Simulation summary

the hafnium zirconium platinum antimonide Hf3Zr3PtSb2 (P-62m, #189) was studied in r2SCAN+rVV10, where its atomic volume equals 21.4 Å^3/atom.
the lutetium nickel tantalum oxide LuNi2TaO6 (R3, #146) was studied in CAM-B3LYP, where its lowest zone-centre optic mode frequency (negative when imaginary) equals 134.3 cm⁻¹.